Ti [P6₃/mmc, #194], unsupported nanowire of diameter 1.07 nm with its axis along [0001], made, 24 atoms per repeat
functional: r2SCAN
remark: this method missed its lab check on elements' work functions; magnetic here, unlike the bulk, perhaps spuriously
work function Φ: 3.45 eV

interstitial H near the interface of SiO2 on Si(001) (model 2), 1.3 Å into the Si from interface 1, bonded to 2 Si at charge +1, bonded to 1 Si at charge -1
functional: HSE06
remark: one site in one model; this method missed its lab check; includes rebonding
vertical CTL (0 → -1) referenced to the Si VBM: 1.33 eV
Franck-Condon relaxation energy in charge state -1 after the vertical transition from 0: 0.45 eV
vertical CTL (-1 → 0) referenced to the Si VBM: 0.30 eV
Franck-Condon relaxation energy in charge state 0 after the vertical transition from -1: 0.59 eV
1D configuration coordinate offset ΔQ, charge states 0/-1: 3.7 amu^½ Å

an O vacancy near the interface of amorphous HfO2 on amorphous Al2O3, 1.9 Å into the amorphous HfO2 from interface 1, at a site bonded to 3 Hf
functional: HSE06
remark: one site in one model; the glass itself may hold the carrier; the defect moves or rebonds away from this site; a lower structure may be missing; this method missed its lab check
Et − Ev (+2/-2), a-HfO₂: 4.60 eV
thermodynamic transition level (+2/-2), energy below the conduction band minimum of amorphous HfO₂: 0.95 eV
Et − Ev (+2/-2), a-Al₂O₃: 4.76 eV
thermodynamic transition level (+2/-2), energy below the conduction band minimum of amorphous Al₂O₃: 0.68 eV

AlAs [F-43m, #216], As-site Si at the 90° Al-core Shockley partial, Burgers vector 1/6⟨112⟩, line along ⟨110⟩, glide plane (111), core structure: glide set, with the double-period reconstruction, one defect per 16.1 Å of line
functional: dielectric-dependent r²SCAN hybrid on r²SCAN geometries
remark: the same calculation in r2SCAN missed its lab check in Si; includes the potential of a charged line, which depends on the cell
binding energy to the dislocation (positive = attractive) for a mid-gap Fermi level, charge state +1 at the core and -1 in the bulk: 0.74 eV

aqueous-phase oxidation of the silicon–germanium bond in SiH₂(OH)-GeH₃ (a model cluster for SiGe) using H₂O₂ as the oxidant along with HF, 3 further explicit waters, etchant at 1 mol/L, its parts already together, multistep oxidation
functional: PBE0-D3(BJ)/SMD//B3LYP-D4
remark: this method missed its lab check; ωB97M-V's barriers for Ge and SiGe are far above those from measured etch rates
Gibbs free energy of activation ΔG‡ at 25 °C for the greatest climb from the reactants or any previously reached minimum: 77.6 kJ/mol
log10 of the Eyring rate constant per bond (s⁻¹) at 25 °C and 1 M preassociated etchant: -0.8

Mo [Im-3m, #229], Ta randomly substituted for Mo, 12.0 per 100 lattice sites
functional: PBEsol
typical dNN(Ta–Ta): 2.95 Å
typical nearest-neighbor distance from Ta to Mo: 2.71 Å
typical dNN(Mo–Mo): 2.69 Å

monoclinic ZrO₂ [P2₁/c, #14], nearest-neighbor Ta(Zr)–Si(Zr) pair, charge 0, spin 1/2, about C1 symmetry, nucleus: O with 1 Si at 1.69 Å and 2 Zr at 2.13 to 2.18 Å, 1.69 Å from the atom with the most spin
functional: r²SCAN on HSE06 geometries
remark: this charge is never the stable one
¹⁷O quadrupole coupling constant: 2.16 MHz
atomic spin population (Voronoi partitioning): 0.049 electrons

monoclinic HfO₂, nearest-neighbor Fᵢ–Sr(Hf) pair, charge -3, atom: F with 3 Hf at 2.21 to 2.82 Å, 7 O at 2.36 to 2.75 Å and 1 Sr at 2.48 Å, part of the defect
functional: r2SCAN
F Bader charge q (ground state): -0.81 e

GaN(10-10), clean surface, band of the Ga-Cl stretch of Cl bonded to Ga (one mode per cell) at the reacting site after the step HfCl4 → HfCl3* + Cl*, 1.0 nm² cell
functional: PBEsol
remark: not checked against measurements; the product may have lower forms; less sure, as it couples to atoms that were held; rough, from few k-points
IR intensity per cell summed over both in-plane directions: 27 km/mol

(10-10)-oriented β-Si₃N₄ with surface concentrations of 4.5 × 10¹⁴ NH₂/cm² and 4.5 × 10¹⁴ NH/cm², C atom (bonded to 3 H and In; C-In 2.21 Å; one of 2 alike) of intact adsorbed InMe3, coverage 0.76 per nm²
functional: r²SCAN on r²SCAN+rVV10 geometries
ground-state q_Bader(C): -0.35 e
Bader charge on core-ionised C, counting the hole's positive charge: -1.18 e
number of electrons gained by the adsorbate on core-hole formation from Bader analysis, which overestimates the charge transfer: 0.10

aqueous oxidation of the Si-B bond of SiH2(OH)-BH3⁻ (a cluster model of boron-doped silicon) by H2O2 with NH3, 3 further explicit waters, etchant at 1 mol/L, its parts already together, an alternative to the lowest path found, multistep oxidation
functional: ωB97M-V/C-PCM//B3LYP-D4
remark: this method missed its lab check
Gibbs free energy of activation ΔG‡ at 25 °C for the greatest climb from the reactants or any previously reached minimum: 119.3 kJ/mol

zincblende GaP, nearest-neighbor V(P)–Zn(Ga) pair, charge 0, atom: Zn with 3 P at 2.29 Å, part of the defect
functional: PBEsol ΔSCF on r²SCAN geometries
remark: such values missed their lab check, which had only other elements; one k-point can split like atoms by about 0.3 eV
Zn 2p XPS chemical shift vs. Zn on the Ga site (q = -1): 0.78 eV

a-In–Ga–Zn–O with cation ratio In:Ga:Zn = 3:2:1, O atom (bonded to 2 In and 1 Ga at 1.82 to 2.14 Å), defect-free, quenched sample 4
functional: r²SCAN with semicore states
remark: such values missed their lab check; a learned potential made the glass
electric quadrupole coupling constant C_Q of the O-17 nucleus: 5.31 MHz

the aqueous cleavage of the Ti-N bond of Ti(OOH)(OH)2-NHTi(OH)3 (a cluster model of titanium nitride in peroxide) by HF, 3 further explicit waters, etchant at 1 mol/L, a path on which the metal first binds the new group
functional: r²SCAN-D4/SMD//B3LYP-D4
remark: this method missed its lab check; the metal has fewer neighbors than in many solids, so may react far more easily than its film; the metal may hold too few waters; ωB97M-V's barriers on metals are below measured ones; forms with a further bridge, which can be much lower, were left out
Gibbs free energy of activation ΔG‡ at 25 °C for the greatest climb from the reactants or any previously reached minimum: 14.3 kJ/mol
decadic logarithm of the Eyring–Polanyi rate per bond in s⁻¹ at 25 °C with etchant at 1 mol dm⁻³: 10.3

second transition state in the aqueous cleavage of the Si-O bond of Si(OH)3-OSi(CH3)3 (a cluster model of a silylated oxide or low-k film) by F⁻, 3 further explicit waters, etchant at 1 mol/L, associative path; at this point: Si-O breaks
functional: B3LYP-D4/C-PCM
Si–O_LG distance (LG: leaving group): 2.494 Å
imag. freq. (abs. value): 76 cm^-1

bare Cu(100), ordered monolayer of the thiol C11H25NS (R-SH → RS* + ½ H2, R = 11-aminoundecyl), 3.94 molecules per nm², 1 per cell
functional: optB88-vdW on rev-vdW-DF2 geometries
remark: this kind of calculation missed its lab check; without the metal adatoms that real thiolates bind; such changes were mostly too negative; noisy by about 0.05 eV
work function shift relative to the uncoated surface: -2.49 eV